DFT results

| Crystal | Case | Method | Calculated band gap [eV] |
|---|---|---|---|
| B1 lutetium monosulfide(001) surface | 21.2 Å film | GGA-PBEsol | 0.0 |